First-principles data

| Crystal | Symmetry | Case | Functional | Remark | Result |
|---|---|---|---|---|---|
| zinc-blende GaP | F$\bar{4}$3m | Zn-Zn pair (Zn$_{Ga}$–Zn$_{Ga}$) | DFT-r2SCAN | - | (−/2−) charge transition level above the VBM 0.31 eV |
| Si2N2O | Cmc21 | F on O's site next to a vacancy of N | DFT-HSE06 | F_O–v_N(+4) may not be converged; F_O–v_N can rearrange into a lower defect; at or just beyond a band edge in HSE06 | (4+/2+) charge transition level above the VBM -0.03 eV; (4+/2+) charge transition level below the CBM 6.64 eV |
| ordered Hf$_{0.5}$Ti$_{0.5}$O$_2$ | P2/c | missing O atom (v$_{O}$), 4g site at (0.24, 0.08, 0.59) | r²SCAN with HSE06 band edges | further charges may be stable | (2+/+) charge transition level above the VBM 3.73 eV; (2+/+) charge transition level below the CBM 1.09 eV; (+/0) charge transition level above the VBM 4.04 eV; (+/0) charge transition level below the CBM 0.79 eV |
| SrO$_2$ | Pnma | H interstitial defect (H$_{i}$) | r²SCAN with HSE06 band edges | further charges may be stable | (0/−) charge transition level above the VBM 1.51 eV; (0/−) charge transition level below the CBM 2.74 eV |
| Cd$_2$Si$_2$AsP$_3$ | C2 | Ce replacing Cd (Ce$_{Cd}$) | r²SCAN with HSE06 band edges | - | (+/0) charge transition level above the VBM 1.89 eV; (+/0) charge transition level below the CBM 0.02 eV |
| NaPr(SeO4)2 | P-1 | Pr vacancy | DFT-HSE06 | 4f levels left out | (0/−) charge transition level above the VBM 1.37 eV; (0/−) charge transition level below the CBM 4.41 eV; (−/3−) charge transition level above the VBM 2.16 eV; (−/3−) charge transition level below the CBM 3.62 eV |
| RbAuBr$_4$ | P2$_1$/c | missing Au atom (v$_{Au}$) | r²SCAN+rVV10 with HSE06 band edges | - | (+/0) charge transition level above the VBM 1.41 eV; (+/0) charge transition level below the CBM 1.03 eV; (0/−) charge transition level above the VBM 1.67 eV; (0/−) charge transition level below the CBM 0.77 eV |
| Cu$_2$O | Pn$\bar{3}$m | Cl-vacancy pair (Cl$_{O}$–v$_{O}$) | DFT-r2SCAN | - | (+/0) charge transition level above the VBM 0.36 eV; (0/−) charge transition level above the VBM 0.54 eV |
| Mg3HgS4 | Pmn21 | N on S's site, site 4b at 0.24 0.34 0.13 | DFT-HSE06 | - | (3+/2+) charge transition level above the VBM 0.36 eV; (3+/2+) charge transition level below the CBM 2.86 eV; (2+/+) charge transition level above the VBM 0.52 eV; (2+/+) charge transition level below the CBM 2.70 eV; (+/−) charge transition level above the VBM 1.25 eV; (+/−) charge transition level below the CBM 1.97 eV |
| Ba$_2$AgSb | Fm$\bar{3}$m | H interstitial defect (H$_{i}$) | r²SCAN+rVV10 with HSE06 band edges | - | (+/−) charge transition level above the VBM 0.35 eV; (+/−) charge transition level below the CBM 0.12 eV |
| α-quartz-type BAsO$_4$ | - | Cl replacing O (Cl$_{O}$), multiplicity 6, Wyckoff letter c, fractional position 0.13, 0.72, 0.29 | DFT-HSE06 | - | (+/−) charge transition level above the VBM 4.09 eV; (+/−) charge transition level below the CBM 2.48 eV |
| NaAgZnF$_4$ | Imma | Al replacing Zn (Al$_{Zn}$) | r²SCAN with HSE06 band edges | further charges may be stable | (+/−) charge transition level above the VBM 3.53 eV; (+/−) charge transition level below the CBM 0.24 eV |
| AgCu$_2$AsS$_4$ | I$\bar{4}$2m | missing Ag atom (v$_{Ag}$) | DFT-HSE06 | - | (0/−) charge transition level above the VBM 0.04 eV; (0/−) charge transition level below the CBM 1.16 eV |
| β-Ga$_2$O$_3$ | C2/m | As replacing O (As$_{O}$), atomic position 4i: 0.5, 0, 0.76 | r²SCAN with HSE06 band edges | further charges may be stable | (+/0) charge transition level above the VBM 3.14 eV; (+/0) charge transition level below the CBM 1.04 eV |
| ScAsS$_3$ | Pnma | Ge replacing As (Ge$_{As}$) | DFT-HSE06 | - | (+/0) charge transition level above the VBM 0.36 eV; (+/0) charge transition level below the CBM 1.23 eV; (0/−) charge transition level above the VBM 0.51 eV; (0/−) charge transition level below the CBM 1.08 eV |
| GaF$_3$ | R$\bar{3}$c | Ga self-interstitial (Ga$_{i}$) | DD-RSH-CAM | - | (3+/+) charge transition level above the VBM 8.43 eV; (3+/+) charge transition level below the CBM 3.65 eV |
| CdInPSe | R3m | Li replacing Cd (Li$_{Cd}$) | r²SCAN+rVV10 with HSE06 band edges | - | (0/−) charge transition level above the VBM 0.05 eV; (0/−) charge transition level below the CBM 1.31 eV |
| MgSiAsP | Cc | Al replacing Si (Al$_{Si}$) | r²SCAN with HSE06 band edges | - | (0/−) charge transition level above the VBM 0.05 eV; (0/−) charge transition level below the CBM 1.82 eV |
| Ba$_2$Mg(BO$_3$)$_2$ | R$\bar{3}$m | N replacing O (N$_{O}$) | DFT-HSE06 | - | (+/0) charge transition level above the VBM 0.71 eV; (+/0) charge transition level below the CBM 5.90 eV; (0/−) charge transition level above the VBM 2.69 eV; (0/−) charge transition level below the CBM 3.92 eV |
| ordered MgTe$_{0.5}$Se$_{0.5}$ | I$\bar{4}$2d | H interstitial defect (H$_{i}$) | DFT-HSE06 | - | (+/−) charge transition level above the VBM 1.58 eV; (+/−) charge transition level below the CBM 1.69 eV |
| SrCa$_8$As$_6$ | R$\bar{3}$ | Li replacing Ca (Li$_{Ca}$), 18f (0.0, 0.34, 0.78) | r²SCAN+rVV10 with HSE06 band edges | - | (0/−) charge transition level above the VBM 0.04 eV; (0/−) charge transition level below the CBM 2.01 eV |
| Na3As-type Rb$_3$Sb | - | Ba replacing Rb (Ba$_{Rb}$), 4f position, fractional coordinates 1/3, 2/3, 0.58 | DFT-HSE06 | - | (+/0) charge transition level above the VBM 0.63 eV; (+/0) charge transition level below the CBM 0.02 eV |
| CdIn$_4$P$_4$Se | R3m | Se antisite on the P site (Se$_{P}$), crystallographic site 3a located at 0, 0, 0.05 | DFT-HSE06 | further charges may be stable | (+/0) charge transition level above the VBM 1.25 eV; (+/0) charge transition level below the CBM 0.00 eV |
| Ba$_2$CaTe$_3$ | P$\bar{3}$m1 | missing Te atom (v$_{Te}$), 2d position, fractional coordinates 1/3, 2/3, 0.86 | DFT-HSE06 | further charges may be stable | (2+/+) charge transition level above the VBM 1.22 eV; (2+/+) charge transition level below the CBM 0.96 eV; (+/0) charge transition level above the VBM 2.09 eV; (+/0) charge transition level below the CBM 0.09 eV |
| RbYS$_2$ | R$\bar{3}$m | P replacing S (P$_{S}$) | r²SCAN+rVV10 with HSE06 band edges | - | (0/−) charge transition level above the VBM 1.35 eV; (0/−) charge transition level below the CBM 1.91 eV |
| Mg2Cd3TeS4 | I-4m2 | F on S's site, site 4f at 0 0.5 0.64 | r²SCAN+rVV10 with HSE06 band edges | - | (+/−) charge transition level above the VBM 1.25 eV; (+/−) charge transition level below the CBM 0.52 eV |
| arsenopyrite-type RuSbTe | - | As replacing Te (As$_{Te}$) | DFT-HSE06 | - | (0/−) charge transition level above the VBM 0.01 eV; (0/−) charge transition level below the CBM 1.06 eV |
| IrSbS | Pbca | Cl replacing S (Cl$_{S}$) | r²SCAN with HSE06 band edges | further charges may be stable | (+/0) charge transition level above the VBM 1.92 eV; (+/0) charge transition level below the CBM 0.17 eV |
| Ba2InSbSe5 | Cmc21 | In on Sb's site | r²SCAN+rVV10 with HSE06 band edges | further charges may be stable; By its imaginary polar vibration the perfect crystal would distort at 0 K, and these numbers are for the undistorted form | (0/2−) charge transition level above the VBM 1.36 eV; (0/2−) charge transition level below the CBM 0.12 eV |
| BaZn2Si2O7 | Cmcm | K on Ba's site | r²SCAN with HSE06 band edges | further charges may be stable | (0/−) charge transition level above the VBM 1.20 eV; (0/−) charge transition level below the CBM 4.07 eV |
| h-BN | P63/mmc | interstitial H next to interstitial H | DFT-r2SCAN | - | (0/2−) charge transition level above the VBM 4.34 eV |
| bixbyite Y$_2$O$_3$ | - | Si replacing Y (Si$_{Y}$) | DFT-HSE06 | some electrons of Si_Y(-2) may be the host's own | (−/2−) charge transition level above the VBM 5.47 eV; (−/2−) charge transition level below the CBM 0.19 eV |